Simulation summary

[r²SCAN+rVV10 with HSE06 band edges] Bi(0001)/LaOF(101) interface (remark: this method failed a lab check: a barrier's change between two metals on one substrate): n-SBH = 3.31 eV, p-SBH = 3.09 eV
[r²SCAN+rVV10] Sc(0001) on top of TaN-terminated ε-Fe2N-structured Ta2N(11−21) (remark: this method failed its lab check): ideal work of separation (W_sep) = 3.78 J m⁻², work of adhesion (capped at twice the metal surface energy) = 3.00 J m⁻², angle of contact = 0 deg
[dielectric-dependent PBE0] a-Sc0.8Ti0.2O0.97N0.42/SiGe stack (remark: a learned potential made the glass; this method failed its lab check): theoretical insulator bandgap E_g = 3.844 eV
[HSE06 + spin-orbit coupling] junction between GaAsP (87.5% P) and GaAs on a (001) GaAs substrate: ΔE_c (GaAs relative to GaAs0.125P0.875) = -0.083 eV, ΔE_v (GaAs0.125P0.875 relative to GaAs) = -0.227 eV, theoretical bandgap of GaAs0.125P0.875 = 1.615 eV, theoretical bandgap of GaAs = 1.304 eV